Q: What does r2SCAN give for W2Rh3Ir3 in Amm2, orthorhombic?
A: The optical absorption per unit volume of a small spherical particle in water between 400 and 700 nm is 5.7 μm²/μm³ and the optical absorption per unit volume of a small spherical particle in water between 700 and 1350 nm is 3.1 μm²/μm³.

Task: estimate the r²SCAN+rVV10 result for TiSe2 in R-3m, rhombohedral.
Answer: reflectance trough wavelength 500 nm and reflectance at the dip 22 %

Task: estimate the r2SCAN result for SrYMg2Au4 in R-3m, rhombohedral.
Answer: real part of the dielectric function at 633 nm -8.2 and imaginary dielectric function ε_2(633 nm) 11

Q: What does r²SCAN+U give for FeP2TeO8 in P-1, triclinic?
A: The CB effective mass m_e* at 3° from the a* direction is 1.2 m₀, the electron effective mass along an axis tilted 13 degrees from [011] is 2.9 m₀ and the electron effective mass along an axis tilted 6 degrees from [01−1] is 14 m₀.

Task: estimate the r2SCAN result for CuAu4Sn in Pmmm, orthorhombic.
Answer: Cu 3d PDOS per atom integrated over occupied states 9.8, normalized first moment of the occupied Cu 3d projected density of states about E_F -2.40 eV, Au 5d PDOS per atom integrated over occupied states 9.7, normalized first moment of the occupied Au 5d projected density of states about E_F -4.45 eV, Sn 5s PDOS per atom integrated over occupied states 1.7 and normalized first moment of the occupied Sn 5s projected density of states about E_F -6.77 eV

Task: estimate the r2SCAN result for Y2NiCu in P21/m, monoclinic.
Answer: mean Bader charge on yttrium atoms 1.49 e, mean Bader charge on nickel atoms -1.61 e and mean Bader charge on copper atoms -1.37 e

Task: estimate the HSE06 result for CaAg2Au4 in I4/mmm, tetragonal.
Answer: computed energy gap 0.00 eV

Task: estimate the r2SCAN result for W2AlB2 in P4/mbm, tetragonal.
Answer: optical absorption per unit volume of a small spherical particle in water between 400 and 700 nm 7.1 μm²/μm³ and optical absorption per unit volume of a small spherical particle in water between 700 and 1350 nm 5.0 μm²/μm³

Q: What does r2SCAN give for Zr2CAs in P63/mmc, hexagonal?
A: The C11 is 275 GPa, the C12 is 96.9 GPa, the C13 is 117 GPa, the C33 is 324 GPa and the C44 is 140 GPa.

Task: estimate the r2SCAN result for Ni5ZnAl2 in Cmmm, orthorhombic.
Answer: heat of formation -0.46 eV atom⁻¹

Q: What does r²SCAN+rVV10 give for K2SnAs2Se6 in P-3, trigonal?
A: The shear modulus μ is 14.8 GPa, the Young modulus is 38.0 GPa, the Poisson's ratio ν is 0.28, the ρ is 4.32 g cm⁻³, the bulk modulus B is 26.9 GPa and the universal anisotropy index A^U is 0.80.

Q: What does r2SCAN give for HfTi2V in P4/mmm?
A: The unscreened free-carrier plasma energy ħω_p is 3.65 eV, the lowest bare plasma energy over all polarisations is 3.31 eV, the energy of the lowest-lying plasmon is 8.97 eV, the α_s (opaque sample) is 44 %, the daylight transmittance of a 10 nm film is 27 % and the spectral extent of optical hyperbolicity is 0.00 eV.

Q: What does r2SCAN give for SrPtZnGa2 in I-4m2?
A: The optical absorption per unit volume of a small spherical particle in water between 400 and 700 nm is 29 μm²/μm³ and the optical absorption per unit volume of a small spherical particle in water between 700 and 1350 nm is 5.5 μm²/μm³.

Q: What does r²SCAN+rVV10 give for BaSrPdGa in R3m?
A: The reflectance at a wavelength of 450 nm is 50 %, the reflectance at a wavelength of 550 nm is 60 %, the reflectance at a wavelength of 633 nm is 58 % and the reflectance at a wavelength of 650 nm is 59 %.

Task: estimate the r2SCAN result for MgAgAl in Pnma, orthorhombic.
Answer: real part of the dielectric function at 633 nm -3.6 and imaginary dielectric function ε_2(633 nm) 23

Q: What does r2SCAN give for Ta6VW in I4/mmm?
A: The size of the spin moment per vanadium atom with spin-orbit interaction included is 1.51 μB.

Q: What does r2SCAN give for KGeNbO5 in C2/c, monoclinic?
A: The energy above the convex hull is 20 meV atom⁻¹, the cohesive energy E_c is 5.57 eV atom⁻¹ and the ρ is 4.29 g cm⁻³.

Q: What does r2SCAN give for BaPd2In5 in Immm, orthorhombic?
A: The In 5p PDOS per atom integrated over occupied states is 2.1 and the normalized first moment of the occupied In 5p projected density of states about E_F is -2.98 eV.

Task: estimate the r2SCAN result for CaGa2Bi in P4/mmm.
Answer: EFG tensor eigenvalue V_zz for Ca 0.08 ×10²¹ V/m², EFG asymmetry parameter η at the Ca site 0.00, Ca NQCC (absolute value) 0.078 MHz, highest ν_NQR(Ca) 0.017 MHz, EFG tensor eigenvalue V_zz for Ga 3.51 ×10²¹ V/m² and EFG asymmetry parameter η at the Ga site 0.77

Q: What does r²SCAN+rVV10 give for Rb2KAlP2 in Ibam, orthorhombic?
A: The K NQCC (absolute value) is 6.77 MHz, the highest ν_NQR(K) is 3.42 MHz, the EFG tensor eigenvalue V_zz for Al is -0.32 ×10²¹ V/m², the EFG asymmetry parameter η at the Al site is 0.66, the Al NQCC (absolute value) is 1.14 MHz and the highest ν_NQR(Al) is 0.319 MHz.

Q: What does r2SCAN give for ZrTaPd14 in P4/mmm?
A: The heat of formation is -0.38 eV atom⁻¹.

Task: estimate the r²SCAN+rVV10 result for the 99Ru Mössbauer spectrum of Tl4Ru2OCl10 in I4/mmm.
Answer: Ru isomer shift relative to Ru metal -0.35 mm/s, Ru Mössbauer quadrupole coupling constant e²qQ 0.72 mm/s, EFG tensor eigenvalue V_zz for Ru 9.32 ×10²¹ V/m² and EFG asymmetry parameter η at the Ru site 0.00

Q: What does r2SCAN give for AgCu2GeSe4 in I-42m, tetragonal?
A: The Cu–Se nearest-neighbor distance is 2.40 angstrom, the Ge–Se nearest-neighbor distance is 2.40 angstrom and the Ag–Se nearest-neighbor distance is 2.61 angstrom.

Task: estimate the r2SCAN result for HfZrNi in Ima2, orthorhombic.
Answer: average Bader volume of Hf 18.9 Å³, average Bader volume of Zr 17.3 Å³ and average Bader volume of Ni 17.9 Å³